DFT results

## As vacancy with added NH near the interface of Al2O3 on As-terminated In0.5Ga0.5As(001), in the In0.5Ga0.5As, 1.1 Å away from interface 1 with Al2O3, top (001) face, arsenic termination
HISS results
remark: one site in one model; shallow levels aren't counted
stable charge from the valence band maximum to the conduction band minimum of In0.5Ga0.5As: 1 e